1. RbCoO2 (I-42d), start: HSE06: spin-polarised G₀W₀@HSE06 (with PBEsol+U's spin-orbit coupling added) Eg (HSE06+G0W0+SOC) 3.25 eV, CBM spin splitting (G0W0+SOC, HSE06 starting point) 0.00 eV, offset of the lowest unoccupied d level above the conduction band edge from HSE06-based G₀W₀ including spin-orbit coupling 0.00 eV